YGeS in P4/nmm; HISS; DOS within ~0.2 eV of EF 0.241 states/eV per atom
Hf2Te in I4/mmm; HSE06; DOS within ~0.2 eV of EF 0.545 states/eV per atom; ⟨vF⟩ 6.109 10⁵ m/s
La3RuZn2 in P4/mmm, -2.4% biaxial strain in the (001) plane; HSE06; DOS within ~0.2 eV of EF 0.817 states/eV per atom; strain energy 6.905 meV per atom; average in-plane stress (σxx + σyy)/2 (tensile > 0) -1.975 GPa
TiPtAl in P63/mmc; r2SCAN; DOS within ~0.2 eV of EF 0.618 states/eV per atom
HfMoPt4 in Pmmm; PBEsol; DOS within ~0.2 eV of EF 0.565 states/eV per atom; GH 113.5 GPa; Young's modulus (Voigt–Reuss–Hill average) 297.5 GPa; Poisson's ratio (Voigt–Reuss–Hill average) 0.311; vL (polycrystal) 4.707 km/s; vt (polycrystal) 2.465 km/s
Li2AgSn in F-43m; PBEsol; DOS within ~0.2 eV of EF 0.259 states/eV per atom; ⟨vF⟩ 10.35 10⁵ m/s; direction-averaged ωp 6.584 eV; mean ρ0 × λ over crystal directions 11.94 10⁻¹⁶ Ω m²
Sn3Si2 in Imm2; r2SCAN+D3(BJ); DOS within ~0.2 eV of EF 0.038 states/eV per atom
Mg4ZnCu3 in P4/mmm; PBEsol; DOS within ~0.2 eV of EF 0.269 states/eV per atom
BaMgIn3 in I-4m2; r2SCAN; DOS within ~0.2 eV of EF 0.310 states/eV per atom; direction-averaged ωp 3.974 eV; in-plane Drude plasma frequency 4.417 eV; c-axis unscreened plasma energy 2.893 eV; mean ρ0 × λ over crystal directions 24.05 10⁻¹⁶ Ω m²; product of resistivity and electron mean free path in the ab plane 19.99 10⁻¹⁶ Ω m²
MgZr4InC2 in P-6m2; PBEsol; DOS within ~0.2 eV of EF 0.607 states/eV per atom
CuZnBi in Cmcm; rVV10; DOS within ~0.2 eV of EF 0.313 states/eV per atom; GH 17.81 GPa; Young's modulus (Voigt–Reuss–Hill average) 47.37 GPa; Poisson's ratio (Voigt–Reuss–Hill average) 0.330
NiTi in P21/m, +1% uniaxial strain along [100]; LDA; DOS within ~0.2 eV of EF 0.772 states/eV per atom; ⟨vF⟩ 1.977 10⁵ m/s; strain energy 0.405 meV per atom; σ_uniaxial (tensile > 0) 0.983 GPa